rev-vdW-DF2 gives the reaction Al(EtCp)(CH3)2* → Al(EtCp)(CH3)* + CH3* on Al-terminated NiAl(100) an Al-C bond length in the transition state (breaking bond) of 3.48 Å, an absolute value of the transition-state imaginary frequency, frozen slab of 197 cm⁻¹ and a zero-point energy contribution to the forward activation barrier of -0.04 eV.